First-principles data

We ran RPBE//r2SCAN+rVV10 on the etch step (*N)2(*NH)SiH + HF(g) + HF(g) → (*N)2(*NH)SiF + HF(g) + H2(g) (HF replacing H, with a second HF as the proton's relay) on β-Si3N4(0001) with surface Si-H and NH densities of 6.0 and 6.0 nm⁻² (simulation box with 1.50 nm² in-plane area) (remark: not checked against measurements) and found that its co-adsorption energy of the two reactant molecules (negative if bound) is -0.53 eV, its overall reaction energy (isolated reactants to isolated products) is -1.31 eV, its reaction energy ΔEr (free reactants to adsorbed products, desorption excluded) is -1.41 eV and its energy required to desorb both gaseous products is 0.10 eV.
We ran rev-vdW-DF2 on r2SCAN+rVV10 geometries on the reaction Si-C + H2S → Si-SH + H-C of one molecule with one Si-C bond in amorphous silicon oxycarbide with 9% C and no H (modelled as Si42C10O64) (at one 1.93 Å bond picked as typical, with the attacked Si bonded to 2 O and 2 C, and the leaving C to 4 Si at angles of 108°, 111° and 127° to the bond) (remark: not checked against measurements; the glass is a bond-switching model) and found that its pre-reactive complex energy relative to the separated reactants (free molecule and empty glass) is -0.41 eV.
We ran HSE06 on P_{Al} in AlN (aluminum nitride) (spin-polarized, total moment 0 μB at charge state 0 and 1 μB at charge state -1) (remark: one charge is never the lowest (negative U)) and found that its ε(0/-1) − Ev is 4.92 eV and its Ec − ε(0/-1) is 0.68 eV.
We ran DD-RSH-CAM on Re_{As} in α-arsenic triselenide (4e Wyckoff site, 3 Se neighbours, mean distance 2.43 Å) (remark: a lower state may be missing) and found that its ZPL of the conduction-band-to-defect transition (initial charge state +1) is 1.17 eV, its lattice relaxation energy for electron capture by the +1 charge state is 0.30 eV, its average phonon energy for electron capture in charge state +1 is 10 meV, its Huang–Rhys factor (lower bound) for electron capture in the +1 charge state is 29.5, its classical energy barrier to non-radiative electron capture by the defect in charge state +1 is 0.64 eV and its luminescence band maximum for radiative capture of an electron by the defect with charge +1 is 0.87 eV.
We ran HSE06 on the (O_{C} + Mg_{Si}) complex in 4H-silicon carbide (4H polytype, charge -1, spin 1/2, on the hexagonal site of C and the quasi-cubic site of Si, about Cs symmetry, nucleus: O with 2 Si at 1.75 Å and 1 Mg at 2.05 Å, part of the defect, 2.59 Å from the atom with the most spin) and found that its Np↑ − Np↓ in the atom's PAW sphere is 0.014 electrons.
We ran r2SCAN ΔSCF on an O atom (neighbours Zn at 1.95 Å (which has 4 O), Zn at 2.03 Å (5 O), Zn at 2.11 Å (4 O), In at 2.19 Å (5 O); 1.75 Å from the defect) at an O vacancy (charge +2; the missing O was bonded to 1 In and 2 Zn; nearest metals Zn at 2.2 Å, In at 2.2 Å, Zn at 2.2 Å, Zn at 2.5 Å and Zn at 2.8 Å) in amorphous In-Zn-O with In:Zn = 1:3 (remark: not checked against measurements; a learned potential made the glass; without the cell's charged background, about 0.2 eV higher per unit of positive charge) and found that its O 1s core-level binding energy shift relative to the O average in the defect-free film is 0.11 eV.
When Os_{Cd} in CdTe (cadmium telluride) (spin-polarized, total moment 0 μB at charge state +2 and 1 μB at charge state +1) is calculated with r²SCAN (remark: such values missed their lab check), the emission linewidth at 0 K for electron capture by the +2 charge state is 0.11 eV.
We ran rev-vdW-DF2 on an ordered monolayer of the amine C4H11N (R-NH2 → RNH2*, R = butyl) on bare WC(0001), ending in W (packing density 5.47 molecules/nm², 2 per supercell) (remark: this kind of calculation missed its lab check; such changes were mostly too negative) and found that its work function shift relative to the uncoated surface is -3.07 eV.
When SiH2I2* → SiHI2* + H* on Co/Si-terminated CoSi(100) with 3.4 preadsorbed CH2CHCH2 per nm² (slab area 1.17 × 10⁻¹⁴ cm² per cell) is calculated with r2SCAN+rVV10//rev-vdW-DF2 (remark: the same calculation in rev-vdW-DF2 missed its lab check on clean surfaces' barriers; the layer rearranges into a higher form than its reference, and a lower one may exist; the slab's lower magnetic state isn't used; the clean surface's value is doubtful), the change in apparent activation energy relative to the clean surface, both measured from the gas phase is 0.27 eV.
We ran RPBE on r2SCAN geometries on Ir_{Si} in Mo3Si (trimolybdenum silicide) (#223) (remark: not checked against measurements) and found that its solution energy of Ir relative to bulk Ir and bulk Si is 0.99 eV.
When one H2 molecule in glassy In2O3 (lowest-energy interstitial site of one cell, centre 2.22 Å from the nearest pristine host atom, shortest contact with the host H···O 2.10 Å) is calculated with rev-vdW-DF2 on r2SCAN+rVV10 geometries (remark: not checked against measurements; a learned potential made the glass; for the intact gas, which may also react with the glass), the dissolution energy (referenced to the free gas, negative if favorable) is 0.61 eV.
When the (Zn_{Ga} + Al_{Ga}) complex in beta-gallium oxide (#12) (charge +1, spin 1, on the Ga site with 4 O at a mean 1.84 Å and the Ga site with 6 O at a mean 2.00 Å, about C1 symmetry, nucleus: O with 2 Ga at 1.91 to 2.02 Å and 1 Zn at 2.00 Å, 3.13 Å from the atom with the most spin) is calculated with HSE06, the Np↑ − Np↓ in the atom's PAW sphere is 0.581 electrons.
We ran r2SCAN+rVV10 on the band of the N-C stretch of CH3 bonded to N (mixed with the C-C stretch of CH3 bonded to C; the lower in wavenumber of 2 such; 3 modes per cell) at the reacting site after the step Hf(NEtMe)4 → Hf(NEtMe)3* + NEtMe* on clean Si(100)-p(2×2) with buckled dimers (computational cell 1.2 nm² in area) (remark: the product may have lower forms) and found that its mean bond length ⟨r⟩ of the stretching bonds is 1.464 Å, its Cartesian interatomic force constant along the bond is 18.3 eV/Å² and its contrib. of named motion to band is 41 %.
When the (C_{Ge} + Bi_{Ge}) complex in Ge (germanium) (at the measured lattice, charge 0, spin 1/2, about C3v symmetry, nucleus: Ge with 4 Ge at 2.43 to 2.45 Å, 6.61 Å from the atom with the most spin, mean of 3 alike) is calculated with PBEsol on HSE06 geometries (remark: the isotropic part lacks core polarization), the isotropic ⁷³Ge hyperfine constant is -6.45 MHz and the ⁷³Ge dipolar hyperfine constant T (A∥ = a_iso + 2T) is -0.42 MHz.
When Ga-on-As defect near the interface of Al2O3 on an As-terminated GaAs(001) substrate (3.4 Å into the GaAs from interface 2, the lower As-terminated (001) face of GaAs against Al2O3, at a site bonded to 4 Ga) is calculated with TASK (remark: one site in one model; the same calculation in HSE06 missed its lab check), the thermodynamic charge transition level ε(-1/-2) referenced to the GaAs valence band maximum is 0.74 eV.
When an O atom (neighbours Zn at 1.93 Å (which has 3 O), Zn at 2.05 Å (5 O), Ga at 2.06 Å (5 O), In at 2.19 Å (5 O); 2.49 Å from the defect) at an O vacancy holding one H (charge +1; as H on metal; the missing O was bonded to 1 In, 1 Ga and 1 Zn; nearest metals Ga at 1.7 Å, Zn at 1.8 Å, In at 2.3 Å, Zn at 3.4 Å and In at 3.5 Å) in amorphous 5:1:3 indium-gallium-zinc oxide is calculated with HSE06 on r2SCAN geometries (remark: such values missed their lab check; a learned potential made the glass), the NQCC C_Q for ¹⁷O is 2.50 MHz and the EFG asymmetry parameter η is 0.41.
We ran r²SCAN on Ga on the As sublattice near the interface of an In0.5Ga0.5As film pseudomorphic to InP(001) (1.0 Å into the In0.5Ga0.5As from interface 1, at a site bonded to 1 Ga + 3 In, Fermi level at the VBM of In0.5Ga0.5As, against α-Ga and grey As) (remark: one site in one model; not converged with the cell's size; not checked against measurements) and found that its ΔHf (q = +1) is 2.24 eV and its ΔHf (q = 0) is 2.04 eV.
When the (N_{i} + Ge_{Ga}) complex in GaN (gallium nitride) (spin-polarized, total moment 1 μB at charge state +1 and 0 μB at charge state 0) is calculated with r²SCAN (remark: this method missed its lab check), the ε(+1/0) − Ev is 1.29 eV and the Ec − ε(+1/0) is 1.08 eV.
We ran r2SCAN ΔSCF on HSE06 geometries on a Hf atom (bonded to 5 O at 1.97 to 2.20 Å; 2.0 Å from the defect's centre; 1.8 Å into the monoclinic HfO2 from the interface) at an O vacancy (charge -2; 3.5 Å into the monoclinic HfO2 from the interface) in a stack of HfO2 (monoclinic, (001) orientation) on SiO2 (amorphous) (remark: atoms' shifts narrowly missed their lab check; one small model of the interface; the frozen core made Hf's shifts 21% too large in test molecules) and found that its Hf 4f XPS peak shift on the binding-energy scale, measured from the mean position inside the defect-free monoclinic-phase HfO2 is -2.51 eV.
We ran ωB97M-V/SMD//B3LYP-D4 on the third intermediate in the aqueous cleavage of the Ge-O bond of GeF3-OSi(OH)3 (a cluster model of a silicate of Ge) by HF (3 further explicit waters, etchant at 1 mol/L, associative path; at this point: adduct) and found that its Wiberg bond index of the Ge–O bond to the leaving group is 0.43, its intrinsic atomic orbital partial charge on the central germanium atom is 1.87 e and its intrinsic atomic orbital (IAO) charge of the departing oxygen is -0.86 e.
When the reaction O-Ge(OMe)3* + Te(SiMe3)2 → O-Ge(OMe)2(Te(SiMe3))* + SiMe3(OMe) (ligand swap with a co-reactant; following O-H* + Ge(OMe)4 → O-Ge(OMe)3* + MeOH; the grafted Ge is bonded to one O of the surface) on (101)-oriented alpha-cristobalite SiO2 with a silanol number of 4.9 OH/nm2 (all single silanols) (simulation box cross-sectional area: 1.63 nm2) is calculated with r2SCAN+rVV10, the Ge–Te interatomic distance for the new bond in the product structure is 2.52 Å.
We ran LAK on r2SCAN geometries on an O atom (bonded to 4 In; 3.17 Å from the defect) at an O vacancy (charge +2; the missing O was bonded to 2 In and 1 Ga; nearest metals Ga at 2.1 Å, In at 2.2 Å, In at 2.3 Å, In at 3.1 Å and Zn at 3.4 Å) in amorphous 3:1:1 indium-gallium-zinc oxide (remark: such values missed their lab check; a learned potential made the glass) and found that its NQCC C_Q for ¹⁷O is 1.51 MHz.
When He trapped at a vacancy of Si in RhSi (rhodium silicide) (#62) (4 Rh neighboring He, counting the cost of forming the Si vacancy, chemical potentials from gas-phase He and elemental Si) is calculated with RPBE on rescaled r2SCAN geometries (remark: not checked against measurements), the dissolution energy neglecting zero-point vibrations is 4.27 eV and the E_sol incl. r2SCAN ZPE is 4.34 eV.
We ran G0W0@ωB97X-D3(BJ)//ωB97X-D3(BJ) on gaseous BCl2(OPh) (name: dichloro(phenoxy)borane) (remark: not checked against measurements) and found that its binding energy of occupied level 24 counted down from the HOMO, degenerate levels counted once is 33.0 eV.
When the gas-phase ligand exchange MoO2(CH3)Br + Al(CH3)3 → MoO2(CH3)2 + Al(CH3)2Br is calculated with ωB97X-D3(BJ), the entropy of reaction at 298 K and 1 bar is 2.0 J/(mol K) and the ΔZPE of reaction is 0.6 kJ mol⁻¹.
We ran BEEF-vdW on rev-vdW-DF2 geometries on an ordered monolayer of the alcohol C10H5F17O (R-OH → RO* + ½ H2, R = 1H,1H,2H,2H-perfluorodecyl) on pristine Ni(111) (remark: not checked against measurements; a small difference, which magnifies errors) and found that its differential reaction energy per molecule from 2.40 to 2.75 molecules/nm² (negative = favorable) is -1.2 eV and its differential reaction energy per molecule from 2.75 to 3.21 molecules/nm² (negative = favorable) is -0.4 eV.
We ran optB86b-vdW on r2SCAN geometries on K migration by the vacancy mechanism in Al (Fm-3m) (on Al's site, paired with a vacancy of Al) (remark: not checked against measurements) and found that its 3D migration barrier is 0.79 eV, its highest transition-state energy among the impurity hops, referenced to the ground-state impurity–vacancy complex is 0.79 eV and its impurity–vacancy binding energy (positive if attractive) is 0.73 eV.
We ran LAK on r2SCAN geometries on GaN:Sb (P6_3mc, N_Sb = 6.1×10²⁰ cm⁻³, substitutional on 1.39% of the N sublattice) (periodically doped with neutral impurities, r2SCAN cell parameters from before doping, excluding SOC) (remark: the same calculation in HSE06 missed its lab check; other states lie between the host-like edges) and found that its theoretical dopant-induced band-gap change ΔEg between host-derived band edges is 0.127 eV.
When the ligand transfer F* + AlCl(CH3)2 → CH3* + AlFCl(CH3), which hands CH3 to a top Al atom (originally bonded to 3 O and 3 F; already with 1 CH3 in place of as many F) on fluorinated α-phase Al2O3(0001) with 15.3 F per square nanometre (periodic surface cell, 1.37 nm² in area) is calculated with rev-vdW-DF2//r2SCAN+rVV10 (remark: not checked against measurements), the ΔE_ads before reaction (negative if bound) is -0.39 eV and the E_rxn for the most stable form of the surface found, isolated reactants to isolated products is 1.20 eV.
We ran r2SCAN+rVV10 on initially bare Ir(100), after adsorbing 10.2 N per nm² (1.18 nm² cell) (remark: a rebuilt layer, which a real surface needn't reach; from a provisional projection) and found that its average N–Ir ICOHP of added N bonded to 3 Ir is -5.05 eV and its mean ICOBI per N–Ir bond, added N with 3 Ir neighbors is 0.69.
When an SnS-type monolayer of PbSnSeTe (Sn and Te above, Pb and Se below) (in a form that is relaxed from a start with the two planes slid opposite ways, and the metals close together between the chalcogens, on the polar form's lattice) is calculated with r²SCAN (remark: not checked against measurements), the energy relative to the polar phase is 328.36 meV per 4-atom cell.
We ran HISS on Fe_{Sn} in rutile tin dioxide (#136) (spin-polarized, total moment 4 μB at charge state 0 and 5 μB at charge state -1) and found that its total mass-weighted distortion ΔQ (0/-1) is 1.65 amu^½ Å and its maximum displacement of any atom between the q = 0 and q = -1 geometries is 0.13 Å.